| Crystal | Symmetry | Theory | Remark | net magnetization [μ_B/atom] |
|---|---|---|---|---|
| AlFe2 | P-3m1 | DFT-r2SCAN | - | 1.59 |
| Pd4IrCo3 | R-3m | DFT-r2SCAN | the magnetic order is undecided | 1.06 |
| RuZr6Sb2 | I4/mmm | DFT-r2SCAN | - | 0.00 |
| Sc16LaBa14KO40 | Pm | DFT-r2SCAN | - | 0.00 |
| Nb4Ti4Sc2NaN11 | P-3m1 | DFT-r2SCAN | - | 0.00 |
| MgSrCl4 | I41/a | r2SCAN+rVV10 | - | 0.00 |
| BeCuCsTe2 | Pbcm | r2SCAN+rVV10 | - | 0.00 |
| Li3LaC3N6 | R3c | DFT-r2SCAN | - | 0.00 |
| ordered Na0.5Li0.5Mg2Ga0.5Al0.5Te4 | P-42m | r2SCAN+rVV10 | - | 0.00 |
| Mo6Mg3K2O16 | P-3m1 | DFT-r2SCAN | - | 0.00 |
| SnAl2BeAs4 | I-42m | r2SCAN+rVV10 | - | 0.00 |
| Cu3Ba2Si | P6/mmm | DFT-r2SCAN | - | 0.00 |
| Zr26K11N39 | P-1 | DFT-r2SCAN | the magnetic order is undecided | 0.02 |
| Li2MgO2 | Ibca | DFT-r2SCAN | - | 0.00 |
| FeMn2Sr8N8 | C2/m | DFT-r2SCAN | the magnetic order is undecided | 0.00 |
| half-Heusler SnPtSc | - | DFT-r2SCAN | - | 0.00 |
| CdAs2 | I4122 | HSE06+D3 | - | 0.00 |
| Cs3K3Ba4Ta2O12 | C2/m | r2SCAN+rVV10 | - | 0.00 |
| Hf2Nb4Ge6Sb5Te | P4/nmm | DFT-r2SCAN | - | 0.00 |
| ordered Mg0.5Zn0.5O | R-3m | DFT-HSE06 | - | 0.00 |
| Ir5FeTh2Sr2 | C2/m | DFT-r2SCAN | - | 0.00 |
| Ta4Yb2C5 | P-3m1 | DFT-r2SCAN | - | 0.00 |
| AlPtTa | F-43m | DFT-r2SCAN | - | 0.00 |
| Cr3GaMn2S8 | R-3m | DFT-r2SCAN | - | 0.00 |
| BeB2O4 | Pc | DFT-HSE06 | - | 0.00 |
| AgCaPO4 | Cmcm | DFT-r2SCAN | - | 0.00 |
| VZrGe | I4/mmm | DFT-r2SCAN | - | 0.00 |
| CoGe2O6 | P42/mnm | DFT-r2SCAN | - | 0.00 |
| Mg3Cu6As4S12 | R3 | DFT-HSE06 | - | 0.00 |
| SnHfS3 | R-3 | HSE06+D3 | - | 0.00 |
| HfMn2N | P4/nmm | DFT-r2SCAN | - | 0.00 |
| YScMg6 | P-43m | DFT-r2SCAN | - | 0.00 |